{"compound": "ordered W0.5Mo2.5Al", "space_group": "No. 115", "system": "substitutional Ti on the W site, 1 in 4", "method": "HSE06", "substitution energy [eV]": -0.7}